- zinc blende silicon carbide, B–B complex (B_C–B_C), 3C polytype, charge -1, spin 1/2, about C2v symmetry, nucleus: C with 4 Si at 1.88 to 1.91 Å, 3.11 Å from the atom with the most spin, mean of 2 alike: DFT-HSE06 principal ¹³C hyperfine coupling constant of smallest magnitude 14.3 MHz, intermediate-magnitude principal value of the ¹³C hyperfine tensor 14.3 MHz, ¹³C hyperfine tensor eigenvalue with the largest absolute value 29.3 MHz, part of the ¹³C hyperfine constant a_iso due to core-electron spin polarization -5.23 MHz